| Formula | Space group | System | Functional | Remark | Surface energy [J/m²] |
|---|---|---|---|---|---|
| wurtzite ZnS(21-30) surface | - | - | r²SCAN | - | 0.51 |
| LaZn<sub>10</sub>Al(321) surface | I4<sub>1</sub>/amd, #141 | - | r²SCAN | - | 1.11 |
| W(TeO<sub>3</sub>)<sub>3</sub>(10-10) surface | P6<sub>3</sub>, #173 | - | r2SCAN+rVV10 | - | 0.57 |
| La2ThO4Te | P4/mmm | (001) surface | r2SCAN+rVV10 | - | 0.92 |
| LaGeSbO6 | P312 | (10-11) surface | r²SCAN | - | 1.08 |
| SiS<sub>2</sub>F<sub>12</sub>(10-14) surface | R-3m, #166 | - | r2SCAN+rVV10 | perhaps lowered by a distortion | 0.12 |
| GaAl<sub>2</sub>P<sub>3</sub>(13-3) surface | Cc, #9 | - | r²SCAN | - | 1.00 |
| Cs<sub>3</sub>AuBr(071) surface | Ama2, #40 | - | r2SCAN+rVV10 | - | 0.19 |